Hf2TiNbSi8 (Pm, #6), Zr-on-Hf substitution (site 1 of 2), 1 out of 4 by r2SCAN → density of states within about 0.4 eV of the Fermi energy 0.337 states/eV per atom
Mg14GaSn (P-6m2, #187), neutral Mg vacancy (next to 2 Ga and 10 Mg), 32-atom supercell by MS-PBEl → density of states within about 0.4 eV of the Fermi energy 0.404 states/eV per atom
TiPt2Ga (Pmmn, #59), Ge-on-Ga substitution, 1 out of 8 by mBEEF (remark: doubtful: it includes the strain energy of another functional's geometry) → substitutional energy 0.67 eV
TaTi2C3 (P-3m1, #164), B-on-C substitution (next to 3 Ta and 3 Ti), 1 out of 12 by HISS → density of states within about 0.4 eV of the Fermi energy 0.164 states/eV per atom